Computed values

formula & system & functional & remark & effect of solute on work of separation, per solute atom, Rice-Wang (positive = cohesion-enhancing, negative = embrittling), without solute rearrangement to other surface sites [eV] \\
\hline
Cl in bcc Mo at the Σ = 3 symmetric tilt boundary, GB plane (112), rotation axis [1$\bar{1}$0] & solute coverage of one atom per 0.73 nm² & DFT-PBEsol & only its sign in r2SCAN was checked against measurements & -4.36 \\